Simulation summary

## WIr7 (Fm-3m, #225)
PBEsol results
phonon-limited resistivity at 300 K: 6.9 μΩ cm

## WTiGeSi3 (P4/mmm, #123)
r²SCAN results
phonon-limited resistivity at 300 K: 21.3 μΩ cm

## Ag (Fm-3m), +1.5% biaxial strain in the (111) plane
r²SCAN results
phonon-limited resistivity at 300 K: 1.9 μΩ cm
measured: unstrained Ag (Fm-3m): resistivity = 1.61 μΩ cm (298 K, high purity)

## CaCuAl (P-62m, #189)
PBEsol results
phonon-limited resistivity at 300 K: 15.3 μΩ cm

## HfZr2CN2 (I4mm, #107)
PBEsol results
phonon-limited resistivity at 300 K: 12.6 μΩ cm

## Ti2Nb2C3 (I4/mmm), on the lattice of Ti2W2C3
r²SCAN results
phonon-limited resistivity at 300 K: 27.6 μΩ cm

## LaNiGe (I41md, #109), fixed LaIrGe cell
PBEsol results
phonon-limited resistivity at 300 K: 127.9 μΩ cm

## PdAuIn2 (P-3m1, #164)
r²SCAN results
phonon-limited resistivity at 300 K: 8.9 μΩ cm

## PtAl7 (Fm-3m, #225)
r²SCAN results
phonon-limited resistivity at 300 K: 10.3 μΩ cm

## Nb6IrSn (Pm-3, #200)
PBEsol results
remark: doubtful
phonon-limited resistivity at 300 K: 122.2 μΩ cm

## NbIrNiZn (I-4m2, #119)
r²SCAN results
remark: doubtful
phonon-limited resistivity at 300 K: 40.3 μΩ cm

## Al2Cu (C2/c, #15)
r²SCAN results
phonon-limited resistivity at 300 K: 5.5 μΩ cm
measured: Al2Cu (I4/mcm): resistivity = 6 μΩ cm

## Mg4RhNi (P4/mmm, #123)
r²SCAN results
phonon-limited resistivity at 300 K: 7.2 μΩ cm

## Sc2SbTe (P4/mmm, #123)
r²SCAN results
phonon-limited resistivity at 300 K: 26.7 μΩ cm

## CaNb2Ir2 (I4/mmm, #139)
PBEsol results
phonon-limited resistivity at 300 K: 19.7 μΩ cm

## CaPtAl2 (R3m, #160)
PBEsol results
phonon-limited resistivity at 300 K: 15.2 μΩ cm